Si28B6P4O75 model of BPSG with three B and two P for every 14 Si, reaction B-O + HBr → B-Br + H-O of one molecule with one B-O bond, at one 1.36 Å bond picked as typical, with the attacked B bonded to 3 O, and the leaving O to 1 B and 1 Si at an angle of 137° to the bond, before the molecule comes | r2SCAN+rVV10 (remark: the glass is a bond-switching model) | net Bader charge of the boron atom under attack: 2.44 e | net Bader charge on the departing O: -1.62 e